DFT results

crystal & symmetry & system & method & formation energy per atom [eV per atom] \\
\hline
Ti5O8 & P1, triclinic & - & r2SCAN+U & -3.06 \\
TlSbSe2 & P2_1/m, monoclinic & - & r2SCAN+rVV10 & -0.38 \\
ZnInAlAs2Te & Cm, monoclinic & - & r2SCAN+rVV10 & -0.47 \\
AlNbO3 & Pmn2_1, orthorhombic & - & r2SCAN & -2.90 \\
Mn2Si & F-43m, cubic & - & r2SCAN & -0.04 \\
VPdCuP2 & Pnma, orthorhombic & - & r2SCAN+rVV10 & -0.40 \\
La3ZrS5 & C2/m, monoclinic & nonmagnetic calculation & r2SCAN+rVV10 & -2.32 \\
VPdGe & Pnma, orthorhombic & - & PBEsol & -0.37 \\
AgRuO3 & R-3, rhombohedral & - & r2SCAN & -0.80 \\
Al2WO5 & Pnnm & - & r2SCAN & -2.71 \\
Sc2Mg3Co3 & P-3m1, trigonal & - & r2SCAN & -0.13 \\
WTc2O6 & P4_2/mnm, tetragonal & nonmagnetic calculation & r2SCAN+U & -1.77 \\
CrNbO5 & P2_1/c, monoclinic & - & r2SCAN+U+rVV10 & -2.30 \\
Ni2Au & P4/nmm, tetragonal & - & r2SCAN & 0.08 \\
Ag2CuPO4 & P4/nmm, tetragonal & - & r2SCAN+rVV10 & -1.16 \\
SrMn3O4 & P-43m & - & r2SCAN+U & -2.14 \\
IrTa2O7 & Pnma, orthorhombic & - & r2SCAN+rVV10 & -2.43 \\
Ba2ZrMoO6 & P4/mmm & - & r2SCAN+U & -3.16 \\
ZrB3 & C2/m & - & r2SCAN & -0.68 \\
MgSiTeO5 & C2/c, monoclinic & - & r2SCAN+rVV10 & -2.36 \\
bixbyite-type Tm2S3 & - & - & r2SCAN & -2.41 \\
SrGe4 & R-3m, rhombohedral & - & r2SCAN+rVV10 & -0.30 \\
TiVO4(NO3) & Pbca, orthorhombic & - & r2SCAN+rVV10 & -1.98 \\
MnMoBO4 & P2_1, monoclinic & - & HSE06 & -2.07 \\
Cu2Co3O5 & C2/m & - & r2SCAN+U & -1.05 \\
Ga2GeSb & R3m, rhombohedral & - & r2SCAN+rVV10 & -0.03 \\
YMnScS4 & Imma, orthorhombic & - & r2SCAN & -1.95 \\
Ti4MoNi3 & Cmcm, orthorhombic & - & r2SCAN & -0.30 \\
Ta3W & Pm-3n & - & r2SCAN & 0.02 \\
TiTaC & P3m1, trigonal & - & r2SCAN & -0.69 \\
Co3SnSi & Pmc21 & - & r2SCAN & -0.13 \\
PdCuC & P3, trigonal & - & r2SCAN & -0.04 \\